First-principles data

SnSbO4 (Cmmm), at 600 K by r²SCAN → median heat-carrier MFP 5.6 nm, median vg of heat-carrying phonons 3.2 km s⁻¹, τ_median of heat-conducting phonons 1.8 ps
monoclinic Zn3(AsO4)2·8H2O (C2/m), at 300 K by r²SCAN+rVV10 → median heat-carrier MFP 23 nm
monoclinic Ga2TiO5 (C2/c), at 300 K by r²SCAN → median heat-carrier MFP 4.0 nm, median vg of heat-carrying phonons 3.0 km s⁻¹, τ_median of heat-conducting phonons 1.2 ps
monoclinic RbInP2O7 (rubidium indium diphosphate) (P2_1/c), at 300 K by r²SCAN → median heat-carrier MFP 3.2 nm, τ_median of heat-conducting phonons 1.9 ps
trigonal RbCr(SO4)2 (P-3), at 600 K by r²SCAN+U → median heat-carrier MFP 2.2 nm
tetragonal CaTa2O6 (calcium metatantalate) (P4_2/mnm), at 300 K by r²SCAN → median heat-carrier MFP 7.1 nm, τ_median of heat-conducting phonons 2.1 ps
LaMn3Cr4O12 (Im-3), at 600 K by r²SCAN+U → median heat-carrier MFP 51 nm, median vg of heat-carrying phonons 4.1 km s⁻¹, τ_median of heat-conducting phonons 13 ps
La2O2(CO3) (C2/c), at 300 K by r²SCAN → median heat-carrier MFP 35 nm, τ_median of heat-conducting phonons 11 ps
quadruple perovskite calcium copper titanium oxide, at 300 K by r²SCAN → median heat-carrier MFP 14 nm, median vg of heat-carrying phonons 4.0 km s⁻¹, τ_median of heat-conducting phonons 3.6 ps
cubic LiCa4B3N6 (Im-3m), at 300 K by r²SCAN → median heat-carrier MFP 11 nm
Sr2BN2Br (R-3m), at 600 K by r²SCAN → median heat-carrier MFP 8.5 nm, τ_median of heat-conducting phonons 4.2 ps
orthorhombic K2SmMoO4(PO4) (Ibca), at 300 K by r²SCAN → median heat-carrier MFP 1.9 nm, τ_median of heat-conducting phonons 1.3 ps
monoclinic RbVF4·2H2O (C2/c), at 300 K by r²SCAN+U → median heat-carrier MFP 1.8 nm, τ_median of heat-conducting phonons 1.6 ps
triclinic V2Te2O7F2 (P-1), at 300 K by r²SCAN+U+rVV10 → median heat-carrier MFP 12 nm, τ_median of heat-conducting phonons 4.4 ps